According to LAK on r2SCAN geometries, an O atom (bonded to 1 Ga and 2 Zn; 2.66 Å from the defect) at an O vacancy holding one H (charge +1; as H on metal; the missing O was bonded to 2 Ga and 1 Zn; nearest metals Ga at 1.6 Å, Zn at 2.4 Å, Ga at 2.4 Å, Ga at 3.1 Å and Ga at 3.1 Å) in amorphous Ga-Zn oxide (Ga:Zn = 2:1) (remark: such values missed their lab check; a learned potential made the glass) has a ¹⁷O C_Q of 4.03 MHz.
According to r2SCAN+rVV10, the reaction Ge-Se + HCl → Ge-Cl + H-Se of one molecule with one Ge-Se bond in GeSe2 glass (at one 2.35 Å bond picked as typical, with the attacked Ge bonded to 4 Se, and the leaving Se to 2 Ge at an angle of 107° to the bond, with the molecule beside it, before it reacts) (remark: a learned potential made the glass) has a net atomic charge on the attacked Ge (Bader) of 0.98 e, a Bader charge of the leaving selenium of -0.46 e, a net atomic charge of the molecule's Cl from Bader analysis of -0.39 e and a Bader charge on the transferred H atom of 0.32 e.
According to binary-encounter-Bethe (BEB) theory on G0W0 levels//ωB97X-D3(BJ), gaseous WCl5(SH) (name: pentachloro(sulfanyl)tungsten) (remark: not checked against measurements) has a total electron-impact ionization cross section at the peak of 26.4 Å² and an electron energy at the peak of the ionisation cross section of 67 eV.
At the RPBE//rev-vdW-DF2 level, the reaction Al(CH3)2(Cp)* → Al(CH3)2* + (Cp)* on Al/Cu-terminated θ-CuAl2(101) shows a forward barrier E_a,fwd, referenced to the adsorbed reactant of 0.31 eV and an E_TS relative to the gas-phase reactant of 0.27 eV.
At the r2SCAN+rVV10 level, a C atom (bonded to H and 2 C; one of 4 alike) of intact adsorbed benzotriazole on fluorinated monoclinic HfO2(-111), with 18.3 F per nm² (coverage 0.76 per nm²) (remark: the surface is metastable, as it has a lower form; a bond of the surface opens) shows a d_C-H of 1.08 angstrom, a shortest C–C bond length of 1.38 angstrom, a maximum C–C bond length of 1.40 angstrom and a height above the topmost non-hydrogen atom of the adsorbate-free surface of 1.7 angstrom.
At the r2SCAN with semicore states level, a Ga atom (bonded to 4 O at 1.81 to 1.90 Å) in a-In–Ga–Zn–O with cation ratio In:Ga:Zn = 1:2:1 (defect-free, quenched sample 8) (remark: such values missed their lab check; a learned potential made the glass) shows a ⁷¹Ga QCC (C_Q) of -22.4 MHz.
At the PBEsol on r2SCAN geometries level, vacancy-mediated migration of beryllium in cubic purple plague [Fm-3m, cubic] (on Al's site, paired with a vacancy of Al) (remark: not checked against measurements; activation energies built on it missed their lab check) shows a 3D migration barrier of 1.11 eV and a peak energy of the highest impurity–vacancy exchange step, measured from the most strongly bound impurity–vacancy pair of 1.11 eV.
At the rev-vdW-DF2 level, the band of the bend of SiH bonded to two Ge and Si (one mode per cell) at the reacting site after the step SiH2* → SiH* + H* (bridging neighbouring atoms of two dimers in one row (Ge and Ge)) on otherwise clean silicon(001)-2×1 with a top layer of germanium (2.4 nm² cell) (remark: the product may have lower forms) shows an ω_harm of 579 cm-1.
At the r2SCAN+rVV10 level, the ligand transfer F* + Hacac → acac* + HF, which hands acac to a top Sc atom (originally bonded to 6 F) on ScF3(100) at its sixfold site (1.62 nm² cell) (remark: not checked against measurements) shows an initial-state adsorption energy E_ads (negative values indicate binding) of -1.89 eV, a reaction energy from the separated reactants to the separated products of -0.86 eV, a reaction energy with products still adsorbed, relative to the separated reactants of -1.26 eV and a desorption energy of the gaseous reaction product of 0.40 eV.
According to ωB97M-V//r2SCAN+rVV10, CF4 on the bare InP(110) surface (coverage 0.68 per nm², intact) (remark: the same calculation in r2SCAN+rVV10 missed its lab check) has an adsorption energy E_ads (negative = exothermic) of -0.26 eV.
At the LAK on r2SCAN geometries level, an O atom (bonded to 2 In and 3 Zn; 3.08 Å from the defect) at an O vacancy with one H 4.4 Å away (charge -1; as H on metal; the missing O was bonded to 2 In and 2 Zn; the metals nearest to the vacant site are In at 1.8 Å, In at 2.0 Å, Zn at 2.2 Å, Zn at 3.2 Å and In at 3.5 Å) in amorphous In-Zn oxide (In:Zn = 2:1) (remark: such values missed their lab check; a learned potential made the glass; the structure isn't a minimum in HSE06; it may ionize in a larger cell; metals trap two of the electrons, and in HSE06 such forms are almost never as stable as charge +1; the sign means little, as η is near 1) shows a ¹⁷O C_Q of 1.75 MHz.
According to LAK with a full core hole on r2SCAN geometries, an O atom (neighbours Ga at 1.83 Å (which has 4 O), Zn at 1.92 Å (4 O), In at 2.07 Å (5 O)) in amorphous In-Ga-Zn oxide (In:Ga:Zn = 2:2:1) (defect-free, quenched sample 7, 1 eV broadening, energy scale calibrated to ZnO's measured peak) (remark: such values missed their lab check; a learned potential made the glass) has a leading-edge position of the O K-edge XAS at σ_abs = 0.25 Mb of 531.95 eV, an intensity-weighted mean energy of the O K-edge absorption (528–548 eV) of 538.56 eV, an energy position of peak 1 of 2 in the O K-edge X-ray absorption near-edge structure of 536.9 eV and an E_peak (O K-edge XAS, 2nd of 2 peaks) of 542.4 eV.